DFT results

Crystal; Space group; Functional; K0 [GPa]
PrZn11; I41/amd; DFT (r2SCAN); 94
YMnRuSi2; I-4m2; DFT (r2SCAN); 144
HoNiB4; I4/mmm; DFT (r2SCAN); 200
Nb2NiGa3; P63/mmc; DFT (r2SCAN); 178
VZnGa2; I-4m2; DFT (r2SCAN); 121
Ta7In; Cmmm; DFT (r2SCAN); 184
ScZrCu4Ga2; P-6m2; DFT (r2SCAN); 126
K2MnP2O7; P21/c; r2SCAN+U; 61
TmCuW2O8; P2/c; DFT (r2SCAN); 116
AgCu3Cr8Se16; R3m; DFT (r2SCAN); 78
Sc2ZnGa2; P4/mbm; DFT (r2SCAN); 88
Mg2IrSb; P63/mmc; DFT (r2SCAN); 105
LuOs2; P63/mmc; DFT (r2SCAN); 239
Dy4Ni2InGe4; C2/m; DFT (r2SCAN); 97
ScNbPt6; P4/mmm; DFT (r2SCAN); 243
C8H7BaNO5; P-1; r2SCAN+rVV10; 31
SrTi(PO4)2; C2/c; DFT (r2SCAN); 75
Ti5VGa2; P-4m2; DFT (r2SCAN); 120
La4IrPtAg2; P2/m; DFT (r2SCAN); 53
Mg4Pd5In; P4/mmm; DFT (r2SCAN); 108
SrNiIrZn; R3m; DFT (r2SCAN); 84
Y5Cu4Zn; P4/mmm; DFT (r2SCAN); 73
NiSnS; Pca21; DFT (r2SCAN); 109
NbRh3In2; P4/mmm; DFT (r2SCAN); 187
TiAuZnAl; Pmmm; DFT (r2SCAN); 129
Cu(NO3)2·6H2O; P-1; r2SCAN+rVV10; 26
ZrIrAl; P-62m; DFT (r2SCAN); 177
LaAgOTe; P4/nmm; DFT (r2SCAN); 67
NbRuPd; Cmcm; DFT (r2SCAN); 230
Ba2MnHfSe5; Cmc21; r2SCAN+rVV10; 43
LaBi3V4O16; C222; DFT (r2SCAN); 121
C4H24B2MgN4; P21212; r2SCAN+rVV10; 16